At the r2SCAN+D4 level, SrAu₃ (R3̄m) shows a density of states within about 0.2 eV of the Fermi level of 0.277 states/eV per atom and a mean Fermi velocity of 8.171 10⁵ m/s.